Calculated properties

With PET-OMat-S (machine-learned potential), we obtain for Co2RhNi2Al5 (Amm2) (-0.5% biaxial strain in the (010) plane) an elastic strain energy of 0.670 meV per atom and an average in-plane stress (tensile positive) of -1.773 GPa.
With PBEsol, we obtain for Pb4Sn2STe5 (P3m1) a bulk modulus B of 47 GPa.
With SCAN+rVV10, we obtain for trigonal PbSn2Se2Te (P3m1) a formation enthalpy of -0.37 eV per atom.
With B1WC, we obtain for monoclinic In2Ti2O7 (C2/m) (biaxial ε∥ = +1%, (001) plane) a calculated band-gap energy of 4.58 eV.
Calculations on trigonal Ti3TaSe8 (P-3m1) with r2SCAN+rVV10 yield a formation enthalpy of -1.21 eV per atom.
With PBEsol, we obtain for hexagonal HfTiGe (P-62m) (+2% uniaxial strain parallel to [11-20]) a calculated band-gap energy of 0.00 eV.
With HISS, we obtain for Cs2Rb2Mg4Sb3As (I4mm) a calculated band-gap energy of 1.85 eV.
Calculations on trigonal Ba3As2S8 (P-3m1) (biaxial ε∥ = -0.75%, (0001) plane) with BLYP yield a calculated minimum direct energy gap of 1.142 eV.
Calculations on trigonal Hf2RhCu3Al2 (P3m1) with r2SCAN+rVV10 yield a formation enthalpy of -0.51 eV per atom.
Calculations on GaS (R-3m) (+2.4% uniaxial strain along [11-20]) with HSE06+D3 yield an effective mass of electrons of 0.48 m_0.
Calculations on orthorhombic Pt4Al5Ge (Cmmm) with PBEsol+SOC yield a density of states N(E) averaged over approximately EF ± 0.2 eV of 0.304 states/eV per atom.
Calculations on ScAgV2O7 (C2) (-2.4% uniaxial strain along [100], other dimensions held) with PBEsol yield a calculated band-gap energy of 1.59 eV.